First-principles data

Calculations on anatase TiO2:Si (1 Si_Ti per 8 f.u.) ((101) film at +2% biaxial strain, space group Cm, the ideal anatase cell's axes) with r2SCAN+rVV10 (remark: this method missed its lab check; r2SCAN+rVV10 missed a lab check of how strain shifts anatase's soft mode) yield a soft-mode frequency along the a axis of 295 cm-1, a soft-mode frequency along the b axis of 103 cm-1, a soft-mode frequency (E ∥ c) of 236 cm-1, a fractional soft-mode contribution to ε_ion along a of 0.31, a b-axis soft-mode contribution normalized to the b-axis ionic dielectric constant of 0.12 and a relative contribution of the soft mode to the lattice dielectric constant along c of 0.11.
Calculations on an In atom (neighbours O at 2.07, 2.12, 2.21, 2.21, 2.25 and 2.37 Å; nearest metal Ga at 3.08 Å; 3.73 Å from the defect) at an O vacancy holding one H (charge 0; as H on metal; the missing O was bonded to 2 In, 1 Ga and 1 Zn; nearest metals Zn at 2.0 Å, In at 2.3 Å, In at 2.3 Å, Ga at 2.3 Å and Ga at 3.3 Å) in amorphous In-Ga-Zn oxide (In:Ga:Zn = 4:1:1) with r²SCAN (remark: a learned potential made the glass; it may ionize in a larger cell; this form is never the stable one in HSE06) yield an integrated s spin density within the atom's PAW sphere of 0.003 electrons, a p-projected spin density integrated over the atomic PAW sphere of 0.000 electrons and an on-site d spin population (PAW sphere) of 0.000 electrons.
Calculations on one N2 molecule in a-Si4O5N2 with r2SCAN+rVV10 (remark: not checked against measurements; a learned potential made the glass) yield an energy of solution at the energetically preferred site (w.r.t. the free gas, negative means bound, median of 5 model cells) of -0.11 eV and a solution energy E_sol including ZPE at the lowest-energy site (vs. the free gas, negative = bound, median of 5 cells) of -0.06 eV.
With HSE06 + Boltzmann transport with a constant mean free path, we obtain for cubic GaTaNi2 (Fm-3m) (relaxed using the r2SCAN functional) (remark: the same calculation in r2SCAN missed its lab check; the lattice has imaginary phonons at 295 K in one or more functionals) an ordinary low-field Hall coefficient RH at 295 K (negative for electrons) of 3.29 ×10⁻¹⁰ m³/C.
Calculations on the etch step NF3(g) → F (on 3 Cu) + NF2 (on 1 Cu) (NF3 breaking its N-F bond) on bare Cu(111) surface (A = 0.88 nm² per surface cell) with r2SCAN+rVV10 (remark: a structure isn't fully relaxed) yield a ZPVE correction to the activation barrier from the adsorbed state of -0.05 eV and a difference in zero-point vibrational energy between the transition state and the separated reactants of -0.04 eV.
Calculations on the reaction [C2H5O]* + Ru(dmbd)(CO)3 → [C2H5O]Ru(dmbd)(CO)2* + CO (Ru(dmbd)(CO)3 = tricarbonyl(2,3-dimethylbutadiene)ruthenium) at a full inhibitor layer of ethanol (bound by EtOH → C2H5O* + ½ H2; 6.7 per nm²) on bare TiN(100) surface (A = 1.78 nm², P = 10 Pa) with transition-state theory on optB88-vdW//r2SCAN+rVV10 (remark: not checked against measurements; from a constrained structure, not a true saddle; the final products' energy is unknown; with estimated vibrations) yield a log10 of the site-normalized net reaction rate in s⁻¹ at 150 °C, with competing channels neglected of -63.6, a log10 of the site-normalized net reaction rate in s⁻¹ at 250 °C, with competing channels neglected of -52.1 and a log10 of the site-normalized net reaction rate in s⁻¹ at 350 °C, with competing channels neglected of -44.3.
With r²SCAN, we obtain for a Si dangling bond with three O back bonds near the interface of SiO2 on 4H-SiC{0001} polar faces (4.6 Å into the amorphous SiO2 from interface 1, the Si face, (0001), of 4H-SiC against SiO2, total charge 0, reaction: Si-H + NH3 → Si-NH2 + H2) (remark: one path at one site in one model; an end point may not be fully relaxed; not checked against measurements) a reverse barrier of 2.37 eV.
With B3LYP-D4/C-PCM with no outer waters, we obtain for aqueous [Co(HPO4)(H2O)5] (octahedral, quartet, ligand bound by 1 phosphoryl O, protonated at phosphoryl O; ligand, in any protonation state: phosphate) (remark: a structure keeps a stray imaginary mode) a bond length r(O-H) at the H bearing the most positive charge of 0.971 Å, a ZPE of 395.4 kJ/mol and a coordination number of cobalt of 6.